1. Al2CuO4 spinel: PBEsol+DMFT largest lasting magnetic moment of any d shell in the paramagnetic regime 0.946 μB, maximum equal-time d-shell moment 0.975 μB
2. CrHfCa3O7 in I4mm, tetragonal: PBEsol+DMFT largest lasting magnetic moment of any d shell in the paramagnetic regime 1.965 μB, maximum equal-time d-shell moment 2.321 μB
3. ScV2 in P6/mmm: PBEsol+DMFT largest lasting magnetic moment of any d shell in the paramagnetic regime 0.303 μB, maximum equal-time d-shell moment 1.964 μB, m*/m_band 1.313
4. VNb4C4 in I4/m, tetragonal: PBEsol+DMFT largest lasting magnetic moment of any d shell in the paramagnetic regime 0.343 μB, maximum equal-time d-shell moment 1.801 μB, m*/m_band 1.201
5. Heusler MnCo2Si in Fm-3m, +1.2% biaxial strain in the (001) plane: PBEsol+DMFT largest lasting magnetic moment of any d shell in the paramagnetic regime 3.278 μB, maximum equal-time d-shell moment 3.482 μB
6. Fe9PdPt2 in P4/mmm, tetragonal, uniaxial strain ε = -1.5% along [001]: PBEsol+DMFT largest lasting magnetic moment of any d shell in the paramagnetic regime 2.099 μB, maximum equal-time d-shell moment 2.534 μB
7. MnAgO2 in P-1, triclinic: PBEsol+DMFT largest lasting magnetic moment of any d shell in the paramagnetic regime 3.877 μB, maximum equal-time d-shell moment 3.957 μB
8. Fe4Ir2GaSn in P-4m2, on the lattice of Fe4Ir2GaGe: PBEsol+DMFT largest lasting magnetic moment of any d shell in the paramagnetic regime 2.593 μB, maximum equal-time d-shell moment 2.785 μB
9. C14H24N2NiO15P4 in C2/c, monoclinic, -2% equibiaxial strain in (001): PBEsol+DMFT largest lasting magnetic moment of any d shell in the paramagnetic regime 1.843 μB, maximum equal-time d-shell moment 1.888 μB
10. CoTaTe2 in P21/c, monoclinic: PBEsol+DMFT largest lasting magnetic moment of any d shell in the paramagnetic regime 0.218 μB, maximum equal-time d-shell moment 1.417 μB, m*/m_band 1.279
11. CrRhNi2 in F222, +2.4% biaxial strain in the (001) plane: PBEsol+DMFT largest lasting magnetic moment of any d shell in the paramagnetic regime 1.964 μB, maximum equal-time d-shell moment 2.821 μB, m*/m_band 2.685
12. Nb2Lu2O7 in Fd-3m, cubic: PBEsol+DMFT largest lasting magnetic moment of any d shell in the paramagnetic regime 0.235 μB, maximum equal-time d-shell moment 1.431 μB, m*/m_band 1.314